Calculations on MgMnScS4 in C2/c with r2SCAN meta-GGA yield a Néel point of 96 K, a T_ord (mean field) of 142 K, an asymptotic Curie temperature of 17 K, a magnon bandwidth of 31 meV, a largest spin-wave velocity of 9.4 km s⁻¹ and a minimum spin-wave velocity of 4.2 km s⁻¹.

With r²SCAN+rVV10 shifted to the HSE06 gap, we obtain for C13H13ClN2O3 in P21 an absorption threshold for vertical transitions at α = 1 μm⁻¹ of 3.74 eV, a computed E_onset − Eg of 0.09 eV, an absorption threshold for vertical transitions at α = 10 μm⁻¹ of 4.03 eV, an absorption coefficient at 589 nm from direct transitions of 0.00 per μm and a maximum theoretical PV efficiency for a 0.5-micrometer-thick absorber (direct absorption only) of 0.4 %.

Calculations on CsH2ICl8 in P-1 with r²SCAN+rVV10 yield a formation energy of -0.80 eV per atom.

With r²SCAN shifted to the HSE06 gap, we obtain for PdF2 (palladium(II) fluoride) in P21/c a long-wavelength refractive index of 1.88, a high-frequency dielectric constant of 3.55, an optical constant n at 589 nm of 1.99, a long-wavelength birefringence of 0.199, an optical anisotropy Δn (589 nm) of 0.253 and an Abbe number of 8.1.

Calculations on Hf2MoIr in Fm-3m with r2SCAN meta-GGA yield a mean Hf Bader volume of 13.1 Å^3, a mean Mo Bader volume of 19.3 Å^3 and a mean Ir Bader volume of 24.3 Å^3.

Calculations on LaMg8Cu4 in I4/mmm with r2SCAN meta-GGA yield a spectral position of the reflectivity minimum of 430 nm and a reflectance R(λ_dip) of 57 %.

Calculations on AgZn2Ga3 in Fddd with r2SCAN meta-GGA yield an intraband plasma frequency of 7.10 eV, an rms band velocity at the Fermi level of 11.0 ×10⁵ m/s, an electrical resistivity times electron MFP of 11.8 ×10⁻¹⁶ Ω m², a smallest intraband plasma frequency of 5.74 eV, a max. plasma freq. of 7.77 eV and a ρλ product along the best axis of 10.2 ×10⁻¹⁶ Ω m².

Calculations on Co2CuGe in I4/mmm with r2SCAN meta-GGA yield a maximum spin moment within an atomic sphere of 1.17 μ_B.

With r²SCAN+SOC, we obtain for SrNi2Cu in R3m a MAE per unit volume of 0.40 MJ/m³, a magnetocrystalline energy of 0.093 meV per magnetic atom and a spin contribution to the magnetization of 0.09 T.

Calculations on K2NaNpO4 in P2/m with r²SCAN+U yield a cell volume per atom of 16.0 Å3/atom.

Calculations on ZnNi2AsO6 in P1 with r²SCAN+U shifted to the HSE06 gap yield a computed E_onset − Eg of 0.04 eV, an absorption threshold for vertical transitions at α = 10 μm⁻¹ of 2.23 eV, an absorption coefficient at 589 nm from direct transitions of 0.00 per μm and a maximum theoretical PV efficiency for a 0.5-micrometer-thick absorber (direct absorption only) of 18.4 %.

With r²SCAN+rVV10, we obtain for Ru2TeSe3 in Pm an abs. cross section per particle volume (small sphere in water, 400–700 nm) of 11 μm²/μm³ and an abs. cross section per particle volume (small sphere in water, 700–1350 nm) of 3.3 μm²/μm³.